At the DFT-HSE06 level, interstitial iron (Fe_i) in GaN (charge +1, spin 3/2, about C3v symmetry, nucleus: Ga with 4 N at 1.86 to 2.09 Å and 1 Fe at 2.29 Å, 2.29 Å from the atom with the most spin, mean of 3 alike) shows a quadrupole coupling eQVzz/h of ⁶⁹Ga of -48.8 MHz, a field-gradient asymmetry η of 0.37, a net spin on the atom (in its Voronoi cell) of -0.008 electrons, a net s spin on the atom (in its PAW sphere) of -0.006 electrons, a net p spin on the atom (in its PAW sphere) of -0.007 electrons and a net d spin on the atom (in its PAW sphere) of -0.001 electrons.

According to r2SCAN ΔSCF on r2SCAN+rVV10 geometries, a C atom (in C5H2F6O2; bonded to 3 F and C; one of 2 alike) of reacted hexafluoroacetylacetone (enol) (inserted into a surface Si-Si bond) on Si(100)-(2×1), with one OH and one H on each dimer, and every OH on the same side of the row (coverage 0.85 per nm²) (remark: its lab check passed, but had no case like this; other products may be lower; less sure, as electrons probably drifted into a level that the hole pulls down) has a core-level C 1s binding energy (from the vacuum level of the adsorbate-free surface, calibrated to one measured line) of 296.35 eV.

According to vdW-DF2, MgCp2 adsorbed on Ir(111), with a quarter layer of O in fcc hollows (2×2) (molecularly adsorbed at 0.98 per nm²) (remark: not checked against measurements; partly dissociated, with a bond stretched by over 18%) has an adsorption energy (negative if bound) of -1.35 eV.

At the r2SCAN ΔSCF on r2SCAN+rVV10 geometries level, a B atom (in BCl; bonded to Cl, and to 2 O of the surface) of the adsorbed product of the step O-H* + O-BCl2* → (O)2BCl* + HCl (earlier: BCl3 binds at O-H and loses Cl as HCl) on hydroxylated α-Al2O3(0001), with 15.3 bridging OH per nm² (coverage 0.73 per nm²) (remark: not checked against measurements; the product may have lower forms) shows a core-level B 1s binding-energy shift (relative to B bonded to 3 Cl in gaseous BCl3) of -3.26 eV, an initial-state part of the B 1s shift (relative to B bonded to 3 Cl in gaseous BCl3) of -2.71 eV and a final-state (screening) part of the B 1s shift (relative to B bonded to 3 Cl in gaseous BCl3) of -0.55 eV.